{"formula": "HfZrTiTe₆", "sg": "Cm, no. 8", "case": "two-dimensional crystal, 1-layer-thick film", "xc": "LDA", "density of states within about 0.2 eV of the Fermi level [states/eV per atom]": 0.354}
{"formula": "Mn₃Fe₃Co₂Ni₄", "sg": "P4mm, no. 99", "case": "nickel-site platinum (Pt(Ni)) (site 1 of 4), 12.5% Pt doping", "xc": "AM05", "density of states within about 0.4 eV of the Fermi level [states/eV per atom]": 1.242, "spin polarisation near the Fermi level [%]": 10.29, "net spin moment of the cell [μB]": 24.03, "largest spin moment on one atom [μB]": 2.520}